Computed values

non-spin-polarized r²SCAN+rVV10//rev-vdW-DF2 predicts that cyclo[C(CH<sub>2</sub>CH<sub>3</sub>)CH<sub>2</sub>CH<sub>2</sub>CH<sub>2</sub>CH<sub>2</sub>CH<sub>2</sub>]* + * → cyclo[C(CH<sub>2</sub>CH<sub>3</sub>)CH<sub>2</sub>CH<sub>2</sub>CH<sub>2</sub>CH<sub>2</sub>CH]* + H* over Ru(10-11) (remark: the same calculation in rev-vdW-DF2 missed its lab check; these minima needn't be the lowest) has an intrinsic forward barrier from the minimum immediately before the transition state of 0.010 eV and an E<sub>TS</sub> − E(local minimum just after the TS) of 0.558 eV.
rev-vdW-DF2 predicts that the SiHBr<sub>3</sub>/W(110) adsorption system (remark: this method missed its lab check on binding energies; some starts fell apart, so it may be short-lived) has a free energy of adsorption with harmonic vibrational contributions at 200 °C and 10 Pa of 0.34 eV, a free energy of adsorption with harmonic vibrational contributions at 300 °C and 10 Pa of 0.59 eV and a free energy of adsorption with harmonic vibrational contributions at 400 °C and 10 Pa of 0.84 eV.